DFT results

| compound | case | functional | remark | result |
|---|---|---|---|---|
| gaseous Ag(CNMe) | name: (methyl isocyanide)silver | ωB97M-V//ωB97X-D3(BJ) | not checked against measurements | vertical ionization energy 5.47 eV; adiabatic ionization energy 5.24 eV; vertical electron affinity 0.06 eV; adiabatic electron affinity (the anion is in loosely held pieces) 1.29 eV; anion vertical detachment energy (the anion is in loosely held pieces) 1.52 eV |
| gaseous WSF2 | name: difluorosulfidotungsten | PBE0-D3(BJ)//ωB97X-D3(BJ) | not checked against measurements | vertical ionization energy 8.77 eV; adiabatic ionization energy 8.67 eV; vertical electron affinity 1.34 eV; adiabatic electron affinity 1.66 eV; anion vertical detachment energy 1.99 eV |
| gaseous SiOCl2 | name: dichlorooxosilicon | PBE0-D3(BJ)//ωB97X-D3(BJ) | - | vertical ionization energy 11.07 eV; adiabatic ionization energy 10.52 eV |
| gaseous Y(SH)3 | name: tris(sulfanyl)yttrium | B2GP-PLYP-D3(BJ)//ωB97X-D3(BJ) | not checked against measurements | vertical ionization energy 9.54 eV; adiabatic ionization energy 8.74 eV; vertical electron affinity 1.08 eV; adiabatic electron affinity 1.32 eV; anion vertical detachment energy 1.65 eV |
| gaseous RuF2(CO)4 | name: tetracarbonyldifluororuthenium | B2GP-PLYP-D3(BJ)//ωB97X-D3(BJ) | not checked against measurements | vertical ionization energy 9.98 eV; adiabatic ionization energy 9.51 eV; vertical electron affinity 0.72 eV; adiabatic electron affinity (the anion is in loosely held pieces) 1.77 eV; anion vertical detachment energy (the anion is in loosely held pieces) 3.32 eV |
| gaseous Ti(O)H | name: hydridooxotitanium | r2SCAN-D4//ωB97X-D3(BJ) | not checked against measurements | vertical ionization energy 7.97 eV; adiabatic ionization energy 7.57 eV; vertical electron affinity 1.20 eV; adiabatic electron affinity 1.29 eV; anion vertical detachment energy 1.31 eV |
| gaseous In(vinyl)2 | name: divinylindium | PBE0-D3(BJ)//ωB97X-D3(BJ) | not checked against measurements | vertical ionization energy 6.98 eV; adiabatic ionization energy 5.91 eV; vertical electron affinity 0.94 eV; adiabatic electron affinity 1.48 eV; anion vertical detachment energy 1.79 eV |
| gaseous HfF(NMe2)3 | name: tris(dimethylamido)fluorohafnium | PBE0-D3(BJ)//ωB97X-D3(BJ) | not checked against measurements | vertical ionization energy 7.65 eV; adiabatic ionization energy 7.07 eV |
| gaseous ZnH(NHtBu) | name: (tert-butylamido)hydridozinc | PBE0-D3(BJ)//ωB97X-D3(BJ) | not checked against measurements | vertical ionization energy 7.89 eV; adiabatic ionization energy 7.69 eV |
| gaseous AlCl3(NH3) | name: amminetrichloroaluminium | ωB97M-V//ωB97X-D3(BJ) | not checked against measurements | vertical ionization energy 10.97 eV; adiabatic ionization energy 10.30 eV; vertical electron affinity 0.04 eV; adiabatic electron affinity 0.22 eV; anion vertical detachment energy 0.28 eV |
| gaseous ZnFCl | name: chlorofluorozinc | r2SCAN-D4//ωB97X-D3(BJ) | this method's mean absolute error is over its lab check's limit | vertical ionization energy 11.75 eV |
| gaseous Ti(CH2SiMe3)Cl3 | name: trichloro(trimethylsilylmethyl)titanium | ωB97M-V//ωB97X-D3(BJ) | not checked against measurements | vertical ionization energy 9.98 eV; vertical electron affinity 1.90 eV; adiabatic electron affinity 2.52 eV; anion vertical detachment energy 2.98 eV |
| gaseous TaCl4(NEt2) | name: tetrachloro(diethylamido)tantalum | r2SCAN-D4//ωB97X-D3(BJ) | not checked against measurements | vertical ionization energy 9.14 eV; vertical electron affinity 1.46 eV; adiabatic electron affinity 1.78 eV; anion vertical detachment energy 2.15 eV |
| gaseous GaH(PH3) | name: hydrido(phosphine)gallium | PBE0-D3(BJ)//ωB97X-D3(BJ) | not checked against measurements | vertical ionization energy 7.67 eV; adiabatic ionization energy 7.23 eV; vertical electron affinity 0.14 eV; adiabatic electron affinity 0.27 eV; anion vertical detachment energy 0.36 eV |
| gaseous Zr(MeCp) | name: (methylcyclopentadienyl)zirconium | PBE0-D3(BJ)//ωB97X-D3(BJ) | not checked against measurements; a ground state's spin is unsure | vertical ionization energy 5.36 eV; adiabatic ionization energy 5.36 eV; vertical electron affinity 0.58 eV; adiabatic electron affinity 0.61 eV |
| gaseous EtNH2 | name: ethylamine | r2SCAN-D4//ωB97X-D3(BJ) | this method's mean absolute error is over its lab check's limit | vertical ionization energy 9.22 eV |